1. the reaction Ru(tmm)(CO)3* → Ru(tmm)(CO)2* + CO* on Ru(0001) precovered with 5.0 O per nm², 1.59 nm² cell, tmm: trimethylenemethane: harmonic transition-state theory on r2SCAN+rVV10//rev-vdW-DF2 (remark: the same calculation in rev-vdW-DF2 missed its lab check on clean surfaces' barriers; may be too fast, as any rise to the separated fragments isn't counted) log10 of the forward rate constant in s⁻¹ at 200 °C 11.5, log10 of the forward rate constant in s⁻¹ at 300 °C 11.7, log10 of the forward rate constant in s⁻¹ at 400 °C 11.9, log₁₀ of the reaction probability per gas-surface collision at 300 °C, without blocking by the layer 0.0
2. dissociation of Si(CH3)3(OC(CH3)(CHC(CH3)(O)))* into acac* and Si(CH3)3* on the Mo(110) surface, acac: acetylacetonate: harmonic transition-state theory on RPBE//rev-vdW-DF2 (remark: it probably has a faster way to split) log10 of the forward rate constant in s⁻¹ at 200 °C 3.1, log10 of the forward rate constant in s⁻¹ at 300 °C 4.6, log10 of the forward rate constant in s⁻¹ at 400 °C 5.7, 300 °C reverse rate constant per site at unit coverages, log10(k/s⁻¹) -1.3, log10 of the reaction probability per gas-surface collision at 300 °C -10.1
3. BH2N(CH3)2(ads) → BHN(CH3)2(ads) + H(ads) on the W(110) surface: harmonic transition-state theory on rev-vdW-DF2 (remark: this method missed its lab check on barriers) log10 of the forward rate constant in s⁻¹ at 200 °C 9.9, log10 of the forward rate constant in s⁻¹ at 300 °C 10.6, log10 of the forward rate constant in s⁻¹ at 400 °C 11.1, 300 °C reverse rate constant per site at unit coverages, log10(k/s⁻¹) 9.0, log10 of the reaction probability per gas-surface collision at 300 °C 0.0
4. reaction HCO(a) → CH(a) + O(a) on PtSi(011), Si termination, b < a < c axis convention: harmonic transition-state theory on optB88-vdW//rev-vdW-DF2 (remark: the same calculation in rev-vdW-DF2 missed its lab check on barriers) log10 of the forward rate constant in s⁻¹ at 200 °C 1.1, log10 of the forward rate constant in s⁻¹ at 300 °C 3.3, log10 of the forward rate constant in s⁻¹ at 400 °C 4.9